Simulation summary

- AuIn4Ni [P4/mmm]: SevenNet-0 (machine-learned potential) (remark: without LO-TO splitting) highest zone-center phonon frequency 161 cm-1
- Cl6PdS2 [P-1], at 1 GPa: HSE06+D3 (remark: without LO-TO splitting) highest zone-center phonon frequency 529 cm-1
- Al4Ba2Ga3InSr2 [I4mm], +3% shear strain between [110] and [001]: r²SCAN (remark: without LO-TO splitting) highest zone-center phonon frequency 267 cm-1
- LaCdAsO [P4/nmm]: LDA (remark: without LO-TO splitting) highest zone-center phonon frequency 410 cm-1
- beta-BW [Cmcm], +2.4% uniaxial strain along [010]: HISS (remark: without LO-TO splitting) highest zone-center phonon frequency 709 cm-1
- rhombohedral graphite (C) [R-3m], +2% uniaxial strain along [11-20]: LDA (remark: without LO-TO splitting) highest zone-center phonon frequency 1561 cm-1; vs expt.: unstrained C (diamond, Fd-3m): highest zone-centre phonon 1332 cm⁻¹ (single crystal, Raman)
- Ni5Sn [C2/m]: GGA-PBEsol (remark: without LO-TO splitting) highest zone-center phonon frequency 290 cm-1
- La2Cu2In [Immm]: GGA-PBEsol (remark: without LO-TO splitting) highest zone-center phonon frequency 162 cm-1